DFT results

| crystal | symmetry | system | functional | remark | result |
|---|---|---|---|---|---|
| CsCuO | No. 63 | - | an independent-particle absorption spectrum (r2SCAN, shifted to HSE06's gap) | - | absorption onset (α = 1 μm⁻¹) 2.32 eV; IPA optical dielectric constant 3.66; static birefringence Δn (IPA) 0.304; zero-frequency IPA refractive index n(0) 1.91; computed absorption onset relative to the band gap 0.02 eV |
| HBO2 | No. 4 | gap: G0W0, wavelength: 157, thickness: 500 | r2SCAN+rVV10 with independent particles and G0W0's gap, where absorption reaches 1 per μm | 0.34 eV above the gap | absorption onset (α = 1 μm⁻¹) 11.20 eV |